Calculated properties

compound; symmetry; system; functional; remark; step energy anisotropy β(this step)/β(step ∥ [1̄21̄0]); isolated-step energy per unit length (extrapolated from terrace widths of 3.7 to 13.5 Å) [meV/Å]
cobalt (Co); P6₃/mmc; [0001] step on the (101̄0) surface, unreconstructed, one layer high; r²SCAN+rVV10 on rescaled PBEsol geometries; this method missed its lab check; 0.94; 122.3